cubic W (space group Pm-3n, #223), sulfur interstitial, p(H2S) = p(H2) = 1 bar, assuming no compound formation by r2SCAN+rVV10 on rescaled r2SCAN geometries (remark: not checked against measurements) -> log₁₀ solubility of S (S/host atomic ratio) at 100 °C -57.8, log₁₀ solubility of S (S/host atomic ratio) at 400 °C -33.4, log₁₀ solubility of S (S/host atomic ratio) at 800 °C -22.0
cubic Ni (space group Fm-3m, #225), one sulfur atom captured by a single vacancy, ferromagnetic phase, vacancy content at equilibrium, exposed to 1 bar of H2S and 1 bar of H2, barring compound precipitation by PBEsol on rescaled RPBE geometries (remark: not checked against measurements) -> log₁₀ solubility of S (S/host atomic ratio) at 100 °C -3.8, log₁₀ solubility of S (S/host atomic ratio) at 400 °C -2.4
cubic Al (space group Fm-3m, #225), sulfur interstitial, P_S2 = 1 bar, solid solution only, compounds not considered by PBEsol on rescaled r2SCAN geometries (remark: not checked against measurements) -> log₁₀ solubility of S (S/host atomic ratio) at 100 °C -16.2, log₁₀ solubility of S (S/host atomic ratio) at 400 °C -11.1, log₁₀ solubility of S (S/host atomic ratio) at 800 °C -8.6
hexagonal Ru (space group P63/mmc, #194), sulfur interstitial, P_S2 = 1 bar, solid solution only, compounds not considered by RPBE on rescaled r2SCAN geometries (remark: not checked against measurements; the small cell strains the interstitial, raising its energy) -> log₁₀ solubility of S (S/host atomic ratio) at 100 °C -51.5, log₁₀ solubility of S (S/host atomic ratio) at 400 °C -31.0, log₁₀ solubility of S (S/host atomic ratio) at 800 °C -21.4